Calculated properties

At the r2SCAN level, SrCa(BH4)3F [C2221] shows a net spin moment of 0.0 μ_B/atom.

At the r2SCAN+rVV10 level, GaCs2IO6 [P-3m1] shows a net spin moment of 0.0 μ_B/atom.

According to r2SCAN, WBaON2 [Pc] has a net spin moment of 0.0 μ_B/atom.

According to HSE06, CuBaO2I [Cmcm] has a net spin moment of 0.0 μ_B/atom.

At the r2SCAN+rVV10 level, Pt2K3RbTe4 [Pmmn] shows a net spin moment of 0.0 μ_B/atom.

At the PBEsol level, perovskite NaSbO3 [Pnma] shows a net spin moment of 0.0 μ_B/atom.

At the PBEsol level, NbNiS2 [P63mc] shows a net spin moment of 0.0 μ_B/atom.

At the r2SCAN level, VCoAs [F-43m] shows a net spin moment of 0.3 μ_B/atom.

At the r2SCAN level, MoVTiB6 [P-6m2] shows a net spin moment of 0.0 μ_B/atom.

According to PBE, SnIr2La5 [I4/mcm] has a net spin moment of 0.0 μ_B/atom.

At the r2SCAN+U level, IrScFeO6 [P3] (remark: the magnetic order is undecided) shows a net spin moment of 0.0 μ_B/atom.

At the r2SCAN level, EuRe2B6 [Immm] shows a net spin moment of 0.7 μ_B/atom.

At the PBE level, Ir2TaZr [P4/mmm] shows a net spin moment of 0.0 μ_B/atom.

According to r2SCAN+rVV10, Hg3AsF6 [P-31m] has a net spin moment of 0.0 μ_B/atom.

At the r2SCANh level, TiZrCa2O6 [R3] shows a net spin moment of 0.0 μ_B/atom.

At the r2SCAN level, AlLiH2 [C2/c] shows a net spin moment of 0.0 μ_B/atom.

According to r2SCAN+U, Rb3NiO6 [P-1] has a net spin moment of 0.1 μ_B/atom.

According to r2SCAN, Ir2Mg2Ba [I4/mmm] has a net spin moment of 0.0 μ_B/atom.

According to r2SCAN, Fe4Li11N8 [C2] (remark: the magnetic order is undecided) has a net spin moment of 0.0 μ_B/atom.

According to r2SCAN, WSrK2O5 [Fmm2] has a net spin moment of 0.0 μ_B/atom.

According to r2SCAN, Fe7As [Im-3m] has a net spin moment of 2.3 μ_B/atom.

At the PBE level, Cs2AlF5 [P4/mmm] shows a net spin moment of 0.0 μ_B/atom.

At the r2SCAN level, Fe2CaSrO5 [P4/mmm] shows a net spin moment of 0.0 μ_B/atom.

At the HSE06 level, AlTiTaO6 [P42nm] shows a net spin moment of 0.0 μ_B/atom.

According to r2SCAN, Cr2RbPS [I4mm] has a net spin moment of 0.0 μ_B/atom.

According to PBE, LuIrF6 [R-3] has a net spin moment of 0.0 μ_B/atom.

According to r2SCAN+rVV10, Na2Co2O5 [Ccc2] has a net spin moment of 0.0 μ_B/atom.

At the r2SCAN level, Al3NiZr3Si2 [P-62m] shows a net spin moment of 0.0 μ_B/atom.

At the r2SCAN+rVV10 level, AuLaCsSb [R3m] shows a net spin moment of 0.0 μ_B/atom.

At the HSE06 level, NaP2N3F2 [Cm] shows a net spin moment of 0.0 μ_B/atom.

According to r2SCAN, Cr2Mn2CuSe6 [R-3] has a net spin moment of 1.4 μ_B/atom.

At the r2SCAN level, TaCo2B4 [P42/nmc] shows a net spin moment of 0.0 μ_B/atom.